{"formula": "FeSrCO₂", "sg": "P4/mmm", "xc": "revTPSS", "density of states within about 0.2 eV of the Fermi level [states/eV per atom]": 0.322, "spin polarisation near the Fermi level [%]": 5.04, "largest spin moment on one atom [μB]": 2.165}
{"formula": "SnZn₄S₆", "sg": "Cc", "xc": "revPBE+D3(BJ)", "remark": "doubtful: it includes the strain energy of another functional's geometry", "formation energy [eV/atom]": -0.63}
{"formula": "CdMg₃O₄", "sg": "Pm3̄m", "case": "+2% (110) biaxial strain", "xc": "GGA-PBEsol", "volume [Å³/atom]": 10.9}
{"formula": "AlGa3P4", "sg": "P-43m", "case": "+1.2% biaxial strain in the (001) plane", "xc": "GW (G0W0@PBEsol)", "calculated smallest direct gap [eV]": 1.916}
{"formula": "ZrPbO₂Se", "sg": "P4/mmm", "case": "pressure: 10 GPa", "xc": "LDA", "electron effective mass [m_e]": 0.13}
{"formula": "GeSSe", "case": "2D form, isotropic in-plane strain of -1.5%", "xc": "GGA-PBE", "lowest optical phonon at the zone centre (negative if imaginary) [cm⁻¹]": 115.5}
{"formula": "Ni₂FeMoP₂", "sg": "Amm2", "case": "+2% (001) biaxial strain", "xc": "GGA-PBEsol", "volume [Å³/atom]": 11.6}
{"formula": "TiZr₂GeO₈", "sg": "Cm", "case": "pressure: 20 GPa", "xc": "B3LYP", "calculated smallest direct gap [eV]": 5.573}
{"formula": "W", "xc": "GGA-PBE", "elastic constant C44 [GPa]": 143.4, "Poisson's ratio (Hill average)": 0.290, "longitudinal speed of sound in a polycrystal [km/s]": 5.161, "transverse speed of sound in a polycrystal [km/s]": 2.806, "elastic Debye temperature [K]": 368.6, "observed": "C44 160.72 GPa (bcc, single crystal, 300 K), Poisson's ratio 0.28 (bcc), longitudinal speed of sound 5410 m/s (polycrystal, drawn), transverse speed of sound 2890 m/s (298 K, annealed), Debye temperature 400 K (bcc)"}
{"formula": "In₃BP₄", "sg": "P4̄3m", "case": "pressure: 1 GPa", "xc": "GGA-PBEsol", "volume [Å³/atom]": 20.9}
{"formula": "Al₃Pt", "sg": "R3̄m", "xc": "GGA-PBEsol", "density of states within about 0.2 eV of the Fermi level [states/eV per atom]": 0.328, "mean Fermi velocity [10⁵ m/s]": 6.182}
{"formula": "PdCl₂", "sg": "P4₂/mnm", "xc": "WC", "calculated band gap [eV]": 0.00}